A Co atom occupying a Hf lattice site in monoclinic HfO2 in P21/c (spin-polarized, total moment 4 μB at charge state -1 and 3 μB at charge state -2) was studied in DFT-r2SCAN (remark: such values missed their lab check), where its Franck–Condon relaxation energy in charge state -1 after a vertical transition from charge state -2 equals 0.80 eV, its electron–phonon coupling strength (Huang–Rhys factor) in charge state -1, from the geometry of charge state -2 equals 17, its effective vibrational quantum ħΩ at charge -1 along the generalized coordinate Q between charge states -1 and -2 equals 39 meV, its Franck–Condon relaxation energy in charge state -2 after a vertical transition from charge state -1 equals 0.86 eV, its electron–phonon coupling strength (Huang–Rhys factor) in charge state -2, from the geometry of charge state -1 equals 18 and its effective vibrational quantum ħΩ at charge -2 along the generalized coordinate Q between charge states -1 and -2 equals 39 meV.